Task: estimate the HSE06 at r²SCAN's lattice result for a substitutional germanium dopant next to a native carbon interstitial (Ge$_{C}$–C$_{i}$) in diamond (carbon) (charge -1, Cs symmetry, local vibrational mode: the 2nd highest of 5 found about its light atoms) (remark: the defect has a further local mode, which wasn't calculated).
Answer: ω$_{harm}$ 1648 cm^-1

Task: estimate the r²SCAN result for a Ga atom (neighbours O at 1.82, 1.82, 1.90 and 1.95 Å; nearest metal Ga at 2.79 Å; 1.64 Å from the defect) at an O vacancy (charge +2; the missing O was bonded to 2 In, 1 Ga and 1 Zn; nearest metals Ga at 1.6 Å, Zn at 1.9 Å, In at 2.5 Å, In at 2.7 Å and In at 3.3 Å) in amorphous In-Ga-Zn oxide (In:Ga:Zn = 2:1:2) (remark: not checked against measurements; a learned potential made the glass; includes a lasting rearrangement of the glass; without the cell's charged background, about 0.2 eV higher per unit of positive charge; with the core hole its sign may differ).
Answer: Ga 1s XPS binding energy shift (initial-state approximation) referenced to the mean of all Ga sites in the defect-free film 0.56 eV and initial-state gallium 1s core-electron binding energy minus that of the same atom without the defect 0.84 eV